Relaxed structures from a DFT study of Cd on Ga's site at the Sb core of the 90° Shockley partial in GaSb (F-43m)

They can include metastable forms and reference structures, such as a clean host or a free molecule. Learned potentials proposed many of the starting structures, and made any amorphous part.

The defect in the dipole's cell (CdGa287Sb288, charge +1), relaxed in r2SCAN:
576
Lattice="21.2393 -21.3152 0.0118 23.7565 21.3152 -0.032 0 0 17.3492" pbc="T T T"
Sb 22.115 -18.204 0.011
Ga 24.593 -17.307 0.012
Sb 24.482 -14.65 0.008
Sb 16.973 -14.631 0.007
Ga 19.479 -13.747 0.009
Ga 26.951 -13.719 0.004
Sb 11.884 -11.082 0.015
Sb 19.439 -11.082 0.007
Sb 26.916 -11.077 0.001
Ga 21.947 -10.205 0.004
Sb 29.426 -7.568 -0.002
Sb 21.977 -7.544 0.006
Ga 24.484 -6.658 0.002
Ga 31.92 -6.7 0.018
Ga 9.309 -6.616 0.015
Ga 16.98 -6.641 -0.002
Sb 31.977 -4.056 0.024
Sb 24.6 -3.997 0.001
Sb 9.216 -3.949 0.017
Ga 4.152 -3.101 0.018
Ga 19.651 -3.107 0.001
Ga 27.11 -3.103 -0.004
Sb 20.006 -0.459 0.001
Ga 1.227 0.451 0.032
Sb 22.868 3.102 -0.002
Sb 38.352 3.072 -0.002
Sb 15.527 3.231 0.002
Ga 25.397 4.003 -0.002
Ga 40.843 4.02 -0.019
Ga 18.006 4.052 0.002
Sb 33.101 6.629 0.005
Sb 18.078 6.685 0.009
Sb 25.517 6.664 0
Ga 28.041 7.541 0.004
Ga 35.633 7.539 -0.013
Ga 20.564 7.561 0
Sb 13.126 10.179 -0.011
Sb 20.585 10.209 0.005
Sb 28.075 10.209 -0.001
Ga 15.612 11.048 0.032
Ga 23.073 11.106 -0.005
Ga 30.589 11.103 0.011
Sb 23.03 13.764 -0.008
Sb 30.561 13.775 -0.006
Ga 18.055 14.57 -0.015
Ga 25.523 14.655 -0.011
Sb 25.411 17.316 -0.018
Ga 20.396 18.182 -0.018
Sb 3.769 -0.443 0.098
Ga 8.595 0.435 0.081
Ga 33.11 3.942 0.068
Sb 15.579 13.686 0.078
Ga 34.484 -3.243 0.17
Ga 14.949 0.672 0.336
Sb 34.978 -0.679 0.652
Ga 12.659 0.662 1.34
Sb 37.621 -0.672 1.872
Sb 13.228 -3.854 2.004
Sb 11.879 3.152 2.028
Sb 30.626 -11.101 2.149
Ga 13.173 -6.545 2.094
Ga 15.854 -3.044 2.142
Sb 31.073 -0.575 2.124
Ga 26.274 0.452 2.094
Ga 42.502 0.468 2.139
Ga 7.032 4.056 2.122
Ga 14.295 4.141 2.135
Sb 36.917 6.626 2.149
Ga 9.419 7.586 2.104
Sb 21.649 17.291 2.149
Ga 24.121 18.193 2.147
Sb 18.38 -18.193 2.173
Ga 20.869 -17.295 2.18
Sb 20.742 -14.641 2.175
Sb 28.186 -14.62 2.155
Ga 15.674 -13.758 2.175
Ga 23.234 -13.759 2.173
Sb 15.661 -11.078 2.168
Sb 23.189 -11.104 2.17
Ga 33.128 -10.286 2.165
Ga 10.626 -10.157 2.19
Ga 18.179 -10.192 2.178
Ga 25.678 -10.214 2.173
Sb 33.111 -7.661 2.171
Sb 25.698 -7.565 2.171
Sb 10.636 -7.458 2.179
Sb 18.212 -7.521 2.185
Ga 20.737 -6.653 2.177
Ga 28.19 -6.697 2.163
Sb 28.271 -4.051 2.163
Sb 5.457 -3.964 2.194
Sb 20.861 -3.989 2.184
Ga 37.987 -3.279 2.17
Ga 30.751 -3.186 2.181
Ga 23.387 -3.095 2.169
Ga 7.967 -3.021 2.228
Sb 16.409 -0.427 2.244
Sb 23.722 -0.444 2.151
Ga 18.902 0.447 2.203
Ga 5.08 0.46 2.248
Sb 4.593 3.104 2.17
Sb 19.16 3.102 2.173
Sb 26.656 3.099 2.152
Ga 36.963 3.937 2.156
Ga 21.658 3.996 2.169
Ga 29.237 3.952 2.162
Sb 29.313 6.633 2.163
Sb 21.778 6.654 2.169
Sb 14.357 6.752 2.174
Ga 31.854 7.508 2.202
Ga 16.856 7.554 2.177
Ga 24.278 7.556 2.167
Sb 16.86 10.188 2.192
Sb 24.316 10.219 2.167
Sb 31.873 10.206 2.176
Ga 19.339 11.083 2.172
Ga 26.822 11.111 2.165
Sb 19.292 13.732 2.17
Sb 26.794 13.778 2.161
Ga 21.768 14.635 2.161
Ga 29.302 14.684 2.166
Sb 23.769 20.854 2.155
Ga 35.58 -6.788 2.285
Sb 34.381 3.132 2.257
Sb 35.528 -4.155 2.398
Sb 7.669 -0.357 2.414
Cd 33.57 0.523 2.733
Sb 12.669 -0.375 3.871
Ga 12.073 -2.973 4.226
Sb 41.203 -0.462 4.24
Ga 29.861 0.412 4.217
Ga 38.611 0.444 4.162
Ga 10.677 4.102 4.227
Sb 22.121 -18.202 4.347
Ga 24.599 -17.304 4.35
Sb 24.473 -14.654 4.343
Sb 16.966 -14.648 4.338
Ga 19.473 -13.76 4.343
Ga 26.955 -13.77 4.339
Sb 19.44 -11.097 4.34
Sb 26.9 -11.124 4.337
Ga 29.385 -10.259 4.325
Ga 21.947 -10.217 4.34
Ga 14.394 -10.149 4.328
Sb 21.98 -7.556 4.339
Sb 29.374 -7.629 4.333
Sb 14.41 -7.456 4.303
Ga 31.875 -6.851 4.34
Ga 24.482 -6.661 4.338
Sb 31.855 -4.24 4.334
Sb 24.599 -4.004 4.335
Ga 4.119 -3.115 4.35
Ga 19.616 -3.085 4.349
Ga 27.103 -3.114 4.329
Sb 3.754 -0.455 4.35
Sb 27.364 -0.459 4.311
Ga 1.244 0.459 4.325
Sb 30.476 3.035 4.344
Sb 15.446 3.102 4.28
Sb 22.882 3.102 4.334
Sb 38.313 3.099 4.306
Sb 8.204 3.226 4.324
Ga 17.934 3.981 4.335
Ga 25.412 3.999 4.321
Ga 40.833 4.002 4.303
Sb 18.047 6.636 4.344
Sb 10.656 6.732 4.259
Sb 25.532 6.666 4.328
Ga 20.538 7.527 4.335
Ga 35.633 7.521 4.33
Ga 13.133 7.593 4.341
Ga 28.057 7.555 4.324
Sb 13.12 10.217 4.345
Sb 20.57 10.182 4.335
Sb 28.099 10.232 4.328
Ga 23.058 11.089 4.334
Ga 30.619 11.147 4.335
Sb 23.017 13.749 4.329
Sb 30.625 13.838 4.327
Ga 18.054 14.592 4.349
Ga 25.51 14.64 4.325
Sb 25.387 17.299 4.317
Ga 20.403 18.202 4.312
Sb 11.885 -11.094 4.354
Ga 16.955 -6.603 4.352
Ga 9.391 -6.497 4.356
Sb 39.213 -4.076 4.36
Sb 17.044 -3.93 4.363
Sb 9.413 -3.785 4.358
Sb 19.987 -0.438 4.423
Ga 15.153 0.431 4.394
Ga 22.537 0.451 4.359
Ga 33.104 3.922 4.431
Sb 33.096 6.618 4.414
Ga 15.623 11.028 4.367
Sb 15.601 13.655 4.405
Ga 34.258 -3.283 4.6
Ga 8.786 0.659 4.682
Sb 33.743 -0.731 5.233
Ga 11.069 0.648 5.693
Sb 31.078 -0.698 6.289
Sb 37.64 -0.508 6.417
Ga 42.484 0.453 6.405
Sb 11.827 3.135 6.376
Ga 9.428 7.57 6.447
Sb 18.356 -18.205 6.508
Ga 20.852 -17.308 6.514
Sb 20.732 -14.651 6.515
Sb 28.184 -14.613 6.524
Ga 23.227 -13.77 6.515
Ga 15.698 -13.742 6.506
Sb 15.669 -11.069 6.493
Sb 23.181 -11.113 6.512
Sb 30.629 -11.109 6.491
Ga 33.118 -10.259 6.526
Ga 10.626 -10.162 6.522
Ga 18.188 -10.196 6.506
Ga 25.67 -10.227 6.504
Sb 25.685 -7.578 6.509
Sb 33.109 -7.635 6.533
Sb 10.635 -7.465 6.522
Sb 18.223 -7.532 6.503
Ga 20.746 -6.658 6.506
Ga 28.178 -6.725 6.505
Ga 13.168 -6.549 6.492
Sb 28.227 -4.085 6.51
Sb 5.431 -3.997 6.508
Sb 20.871 -3.999 6.504
Sb 13.216 -3.856 6.479
Ga 30.713 -3.298 6.492
Ga 37.956 -3.172 6.506
Ga 23.397 -3.103 6.506
Ga 7.929 -3.046 6.505
Sb 23.741 -0.454 6.52
Ga 26.247 0.472 6.499
Sb 4.592 3.118 6.508
Sb 19.136 3.09 6.508
Sb 26.636 3.114 6.5
Ga 14.313 4.001 6.465
Ga 21.649 3.983 6.497
Ga 29.198 3.987 6.476
Ga 37.035 3.984 6.518
Ga 7.044 4.068 6.52
Sb 21.771 6.646 6.503
Sb 14.337 6.65 6.489
Sb 29.295 6.658 6.502
Sb 36.948 6.656 6.496
Ga 16.826 7.52 6.512
Ga 24.276 7.541 6.496
Ga 31.823 7.56 6.544
Sb 16.849 10.162 6.533
Sb 24.313 10.205 6.499
Sb 31.862 10.239 6.518
Ga 19.334 11.052 6.504
Ga 26.819 11.093 6.496
Sb 19.303 13.698 6.5
Sb 26.783 13.759 6.492
Ga 21.768 14.64 6.495
Ga 29.288 14.656 6.49
Sb 21.655 17.301 6.483
Ga 24.128 18.204 6.485
Sb 23.795 20.868 6.458
Ga 35.604 -6.827 6.591
Ga 15.808 -3.006 6.554
Sb 7.336 -0.43 6.612
Ga 18.674 0.45 6.582
Ga 4.856 0.457 6.553
Sb 34.525 3.046 6.628
Sb 35.571 -4.204 6.662
Sb 16.072 -0.346 6.738
Ga 35.217 0.465 7.019
Sb 11.064 -0.409 8.205
Ga 38.898 0.423 8.53
Sb 14.44 -7.512 8.638
Ga 11.718 -3.003 8.552
Sb 27.532 -0.459 8.606
Sb 41.386 -0.47 8.616
Ga 30.117 0.436 8.554
Sb 30.478 3.081 8.635
Ga 10.692 4.083 8.56
Sb 10.648 6.71 8.614
Sb 22.117 -18.205 8.683
Ga 24.595 -17.307 8.685
Sb 16.966 -14.64 8.681
Sb 24.483 -14.65 8.683
Ga 19.474 -13.751 8.685
Ga 26.951 -13.718 8.679
Sb 11.88 -11.096 8.693
Sb 19.436 -11.087 8.682
Sb 26.916 -11.077 8.677
Ga 14.4 -10.192 8.666
Ga 21.944 -10.207 8.68
Ga 29.411 -10.212 8.66
Sb 29.426 -7.567 8.673
Sb 21.976 -7.546 8.683
Ga 24.483 -6.659 8.68
Ga 31.922 -6.705 8.695
Ga 9.308 -6.616 8.69
Ga 16.977 -6.645 8.675
Sb 31.969 -4.056 8.695
Sb 39.206 -4.107 8.651
Sb 17.099 -3.982 8.67
Sb 24.599 -3.996 8.682
Sb 9.215 -3.949 8.692
Ga 4.152 -3.1 8.69
Ga 19.649 -3.108 8.677
Ga 27.109 -3.102 8.676
Sb 20.004 -0.46 8.678
Ga 1.229 0.451 8.698
Ga 22.517 0.455 8.662
Sb 8.267 3.111 8.659
Sb 22.868 3.102 8.671
Sb 38.347 3.054 8.671
Sb 15.527 3.23 8.676
Ga 33.082 3.904 8.73
Ga 25.397 4.005 8.667
Ga 40.839 4.013 8.659
Ga 18.006 4.051 8.675
Sb 33.098 6.603 8.695
Sb 18.079 6.684 8.681
Sb 25.514 6.665 8.673
Ga 13.137 7.548 8.653
Ga 28.038 7.54 8.673
Ga 35.627 7.521 8.663
Ga 20.564 7.56 8.672
Sb 13.127 10.175 8.662
Sb 20.585 10.208 8.678
Sb 28.073 10.209 8.672
Ga 15.617 11.029 8.706
Ga 23.073 11.105 8.667
Ga 30.586 11.106 8.689
Sb 23.03 13.763 8.663
Sb 30.559 13.777 8.671
Ga 18.059 14.567 8.66
Ga 25.524 14.654 8.662
Sb 25.412 17.315 8.653
Ga 20.403 18.178 8.656
Sb 3.771 -0.443 8.768
Ga 8.595 0.434 8.754
Sb 15.591 13.663 8.751
Ga 34.476 -3.267 8.868
Ga 14.948 0.671 9.009
Sb 35.014 -0.693 9.427
Ga 12.658 0.661 10.013
Sb 37.659 -0.67 10.598
Sb 13.225 -3.857 10.679
Sb 11.879 3.151 10.703
Sb 18.386 -18.194 10.846
Sb 20.745 -14.639 10.849
Sb 28.187 -14.621 10.829
Ga 23.238 -13.755 10.847
Sb 15.646 -11.106 10.843
Sb 23.195 -11.098 10.845
Sb 30.627 -11.103 10.824
Ga 33.13 -10.293 10.839
Ga 25.685 -10.204 10.848
Sb 33.115 -7.667 10.845
Sb 25.711 -7.552 10.846
Ga 28.207 -6.676 10.839
Ga 13.171 -6.548 10.769
Sb 28.299 -4.02 10.84
Ga 38.01 -3.288 10.848
Ga 23.384 -3.096 10.847
Ga 15.851 -3.045 10.817
Sb 31.1 -0.506 10.8
Sb 23.719 -0.445 10.83
Ga 26.269 0.455 10.774
Ga 42.52 0.47 10.802
Sb 4.593 3.104 10.844
Sb 19.159 3.103 10.848
Sb 26.646 3.102 10.828
Ga 36.931 3.85 10.835
Ga 21.658 3.997 10.843
Ga 29.221 3.96 10.835
Ga 7.033 4.056 10.796
Ga 14.295 4.139 10.809
Sb 29.305 6.638 10.838
Sb 36.882 6.564 10.825
Sb 21.776 6.654 10.843
Sb 14.358 6.75 10.848
Ga 9.419 7.584 10.778
Ga 24.276 7.557 10.841
Sb 24.314 10.219 10.841
Ga 19.341 11.079 10.847
Ga 26.821 11.11 10.839
Sb 19.298 13.728 10.844
Sb 26.793 13.777 10.835
Ga 21.773 14.631 10.835
Ga 29.299 14.688 10.841
Sb 21.656 17.286 10.822
Ga 24.127 18.192 10.819
Sb 23.781 20.853 10.824
Ga 20.875 -17.293 10.853
Ga 15.65 -13.797 10.85
Ga 10.623 -10.161 10.865
Ga 18.168 -10.208 10.853
Sb 10.634 -7.462 10.853
Sb 18.205 -7.534 10.86
Ga 20.732 -6.659 10.853
Sb 5.455 -3.962 10.868
Sb 20.858 -3.994 10.861
Ga 30.797 -3.164 10.866
Ga 7.965 -3.02 10.902
Sb 16.405 -0.428 10.918
Ga 18.897 0.447 10.877
Ga 5.08 0.46 10.92
Ga 16.858 7.547 10.852
Ga 31.848 7.504 10.877
Sb 16.864 10.179 10.868
Sb 31.871 10.203 10.852
Ga 35.593 -6.825 10.955
Sb 34.285 3.004 10.96
Sb 35.562 -4.195 11.058
Sb 7.669 -0.357 11.088
Ga 33.544 0.436 11.308
Sb 12.667 -0.375 12.545
Ga 12.072 -2.973 12.899
Sb 41.251 -0.465 12.912
Ga 29.878 0.435 12.928
Ga 38.684 0.451 12.86
Ga 10.677 4.101 12.902
Sb 10.657 6.73 12.933
Sb 22.125 -18.201 13.021
Ga 24.602 -17.303 13.024
Sb 24.476 -14.653 13.017
Sb 16.967 -14.649 13.014
Ga 19.475 -13.759 13.015
Ga 26.957 -13.767 13.012
Sb 11.881 -11.106 13.025
Sb 19.442 -11.097 13.015
Sb 26.903 -11.121 13.011
Ga 29.388 -10.255 12.998
Ga 14.39 -10.158 13.001
Ga 21.949 -10.214 13.013
Sb 21.984 -7.554 13.013
Sb 29.38 -7.623 13.008
Sb 14.407 -7.463 12.975
Ga 31.882 -6.853 13.013
Ga 24.486 -6.657 13.012
Ga 16.951 -6.608 13.025
Ga 9.389 -6.496 13.029
Sb 31.876 -4.237 13.013
Sb 39.226 -4.083 13.039
Sb 24.607 -4 13.008
Sb 17.04 -3.934 13.036
Sb 9.411 -3.784 13.032
Ga 4.119 -3.115 13.025
Ga 19.611 -3.086 13.023
Ga 27.113 -3.109 13.008
Sb 3.758 -0.454 13.024
Sb 27.382 -0.455 12.98
Ga 1.25 0.461 12.997
Ga 22.528 0.453 13.033
Sb 15.446 3.101 12.955
Sb 22.88 3.103 13.01
Sb 30.445 3.055 13.034
Sb 38.324 3.094 12.986
Sb 8.203 3.225 12.999
Ga 17.934 3.981 13.011
Ga 25.41 4.003 13.001
Ga 40.842 4.005 12.975
Sb 18.047 6.635 13.022
Sb 25.528 6.669 13.004
Ga 20.538 7.527 13.01
Ga 35.629 7.507 13.005
Ga 13.134 7.591 13.015
Ga 28.053 7.555 13.004
Sb 13.122 10.214 13.019
Sb 20.571 10.181 13.011
Sb 28.097 10.232 13.003
Ga 15.628 11.018 13.043
Ga 23.058 11.088 13.01
Ga 30.615 11.152 13.007
Sb 23.019 13.748 13.006
Sb 30.622 13.841 13
Ga 18.062 14.586 13.024
Ga 25.51 14.639 13.001
Sb 25.388 17.299 12.992
Ga 20.417 18.195 12.987
Sb 19.98 -0.438 13.097
Ga 15.151 0.431 13.068
Ga 33.069 3.894 13.143
Sb 33.094 6.594 13.078
Sb 15.611 13.643 13.082
Ga 34.288 -3.297 13.221
Ga 8.784 0.658 13.357
Sb 33.795 -0.704 13.749
Ga 11.068 0.647 14.368
Sb 31.144 -0.673 14.958
Sb 37.689 -0.505 15.075
Ga 42.505 0.458 15.087
Sb 11.827 3.135 15.051
Ga 14.312 4.001 15.14
Ga 9.428 7.571 15.121
Sb 23.808 20.868 15.134
Sb 18.362 -18.203 15.182
Ga 20.856 -17.305 15.187
Sb 20.736 -14.647 15.188
Sb 28.184 -14.612 15.198
Ga 23.231 -13.766 15.188
Ga 15.7 -13.741 15.182
Sb 15.67 -11.068 15.166
Sb 23.185 -11.109 15.186
Sb 30.63 -11.108 15.164
Ga 33.12 -10.259 15.199
Ga 10.626 -10.161 15.192
Ga 18.189 -10.195 15.18
Ga 25.675 -10.221 15.178
Sb 25.693 -7.571 15.182
Sb 33.11 -7.634 15.208
Sb 10.635 -7.465 15.193
Sb 18.224 -7.531 15.176
Ga 20.746 -6.657 15.179
Ga 28.188 -6.713 15.18
Ga 13.167 -6.549 15.164
Sb 28.252 -4.07 15.183
Sb 5.43 -3.996 15.184
Sb 20.871 -3.998 15.175
Sb 13.214 -3.856 15.152
Ga 30.745 -3.276 15.168
Ga 37.962 -3.172 15.179
Ga 23.397 -3.103 15.177
Ga 7.929 -3.046 15.181
Ga 15.806 -3.006 15.227
Sb 23.739 -0.454 15.185
Ga 4.854 0.457 15.231
Ga 26.246 0.472 15.167
Sb 4.591 3.119 15.184
Sb 19.136 3.09 15.184
Sb 26.633 3.115 15.179
Ga 21.648 3.984 15.174
Ga 29.194 3.988 15.187
Ga 37.039 3.985 15.192
Ga 7.043 4.068 15.195
Sb 21.771 6.647 15.179
Sb 14.336 6.651 15.164
Sb 29.295 6.66 15.182
Sb 36.951 6.657 15.172
Ga 16.825 7.521 15.19
Ga 24.276 7.542 15.174
Ga 31.823 7.562 15.207
Sb 16.848 10.164 15.215
Sb 24.313 10.206 15.176
Sb 31.862 10.24 15.182
Ga 19.335 11.051 15.181
Ga 26.819 11.094 15.173
Sb 19.304 13.697 15.179
Sb 26.783 13.759 15.168
Ga 21.769 14.639 15.172
Ga 29.288 14.656 15.165
Sb 21.657 17.299 15.165
Ga 24.131 18.203 15.162
Ga 35.602 -6.818 15.252
Sb 35.571 -4.193 15.318
Sb 7.334 -0.43 15.289
Ga 18.671 0.45 15.257
Sb 34.528 3.046 15.303
Sb 16.07 -0.346 15.412
Ga 35.264 0.462 15.608
Sb 11.064 -0.408 16.881
Ga 11.719 -3.003 17.226
Ga 38.91 0.439 17.207
Ga 10.692 4.084 17.235
Ga 14.405 -10.183 17.339
Ga 29.411 -10.212 17.333
Sb 14.443 -7.505 17.311
Sb 39.198 -4.105 17.331
Sb 17.101 -3.979 17.343
Sb 27.529 -0.461 17.263
Sb 41.392 -0.465 17.288
Ga 30.118 0.421 17.262
Ga 22.52 0.455 17.333
Sb 8.267 3.112 17.334
Sb 30.506 3.07 17.322
Sb 10.648 6.712 17.288
Ga 13.137 7.551 17.328
